{"formula": "TiCaTeO6", "sg": "#7", "xc": "r2SCAN", "formation energy [eV/atom]": -2.3}
{"formula": "TlAg6Te3", "sg": "P63", "xc": "PBE", "magnetic moment [μB/atom]": 0.0}